interstitial H defect in the near-interface region of a SiO$_2$/4H-SiC(1$\bar{1}$00) stack, 1.8 Å into the amorphous SiO2 from interface 2, bonded to 1 O at charge +1, bonded to 1 O at charge -1; TASK (remark: one site in one model; involves a charge that breaks a bond of the interface's own; the H stays a proton, with its electrons on the stack's own atoms; the same calculation in HSE06 missed its lab check); transition level above valence band of 4H-SiC (+1/0): 0.16 eV; transition level above valence band of 4H-SiC (0/-1): 1.05 eV